Calculated properties

With r2SCAN+rVV10, we obtain for a vacuum-separated ZrO2 (110) slab containing 6 cation planes and constructed from the tetragonal structure (space group P42/nmc) (indexing cell 3.6 Å × 3.6 Å × 5.2 Å, O-to-NH substitution density of 1 per 26 Å² per side) (remark: not checked against measurements; it may have no barrier to the lower form; only metastable) an effective coordination number (ECN) in cation layer 1 from the surface, top and bottom averaged of 5.1, an effective coordination number (ECN) in cation layer 2 from the surface, top and bottom averaged of 6.5 and an effective coordination number (ECN) in cation layer 3 from the surface, top and bottom averaged of 6.5.
Calculations on a vacuum-separated HfO2 (101) slab containing 5 cation planes and constructed from the tetragonal structure (space group P42/nmc) (indexed with a = 3.6 Å, b = 3.6 Å, c = 5.2 Å, 4 × (O → 2 F) per 45 Å² surface cell on each side) with r2SCAN+rVV10 (remark: not checked against measurements; it may have no barrier to the lower form; only metastable) yield an effective coordination number (ECN) in cation layer 1 from the surface, top and bottom averaged of 6.5, an effective coordination number (ECN) in cation layer 2 from the surface, top and bottom averaged of 6.0 and an effective coordination number (ECN) in cation layer 3 from the surface, top and bottom averaged of 6.5.